First-principles data

With AM05, we obtain for NaAgLu₂O₄ in I4̄m2, tetragonal a volume of 13.3 Å3/atom.